First-principles data

- Cd<sub>4</sub>S<sub>3</sub>O (Cm): vdW-DF-cx (remark: doubtful: it includes the strain energy of another functional's geometry) energy of mixing from CdS and CdO in the P63mc structure 47.11 meV/atom